DFT results

[r²SCAN] BF3 (Pm-3m): bulk modulus B = 199 GPa
[r²SCAN] Ta5Nb2(10-10) (P6/mmm): surface energy γ = 2.46 J/m²
[HSE06+D3] CuAlSi2P4 (I-42m): calculated E_gap = 1.26 eV
[r²SCAN] NaAlO2 (Pbca): elastic shear modulus = 48 GPa, Young's modulus of elasticity = 120 GPa
[r2SCAN+U, of the electrons alone, at long wavelengths] WMoO6 (P21/c): optical anisotropy Δn = 0.370, n = 2.314
[r²SCAN] Th2CF2 (P-3m1): E_f = -2.45 eV atom⁻¹
[r²SCAN] OsIr3Al4(10-11) (R-3m): work function φ = 4.53 eV
[r²SCAN] LaBiO4 (Cmc21): calculated Kane energy at the minimum direct band gap = 0.63 eV
[r2SCAN+U] Li6NiV2O6F3 (P-31m): bulk modulus B = 110 GPa
[r²SCAN] cubic NiP2 (Pa-3), (111) surface, no spin: work function φ = 5.10 eV
[r²SCAN] WRh2 (P21/m): bulk modulus B = 313 GPa
[r²SCAN] Ga4Bi3Sb(101) (I-42m): surface energy γ = 0.53 J/m²
[r²SCAN] Y2Ni2O7 (Fd-3m): E_f = -2.28 eV atom⁻¹
[PBEsol, from the optical spectrum] SrLa3Te4 (Pm-3m), wavelength: 555, thickness: 200: plasma frequency ωp of the free electrons = 4.28 eV
[the Boltzmann equation for a metal (r2SCAN, scaled by Ziman's formula, with PBEsol's spin-orbit correction)] YPd2Au (P4/mmm), spin-orbit: if heavy: electrical resistivity due to phonon scattering at 77 K in the Ziman approximation, using r2SCAN with any correction for spin-orbit interaction = 2.17 μΩ cm
[r2SCAN+rVV10] InTe (Fm-3m), (210) surface: work function φ = 4.43 eV